| crystal | space group | system | theory | remark | net magnetic moment μ [μ_B/atom] |
|---|---|---|---|---|---|
| Cs2Pd2CoS4 | #69 | - | PBEsol+SOC | - | 0.11 |
| TiAgF6 | #2 | +1.5% biaxial strain in the (001) plane | DFT-r2SCAN | - | 0.12 |
| AgCuF6 | #148 | -1.2% biaxial strain in the (11-20) plane | DFT-r2SCAN | - | 0.00 |
| BaCu3O4 | #65 | +3% biaxial strain in the (010) plane | PBEsol+SOC | - | 0.06 |
| vanadium monoselenide | #194 | +2% uniaxial strain along [0001] | WC | not the ground state | 1.33 |
| VHfS4 | #187 | - | MS-B86bl | - | 0.17 |
| L12 VPd3 | - | - | WC | not the ground state; doubtful | 0.31 |
| vanadium diselenide | #160 | at 2 GPa | DFT-r2SCAN | - | 0.33 |
| LaMn2AlGaGe | #99 | - | PBEsol+SOC | - | 0.24 |
| PdPt5Fe2 | #139 | - | BEEF-vdW | not the ground state | 1.11 |
| MnCoNi4 | #25 | at 20 GPa | DFT (LDA) | - | 0.74 |
| V2Mn3Si | #166 | - | PBEsol+SOC | - | 0.45 |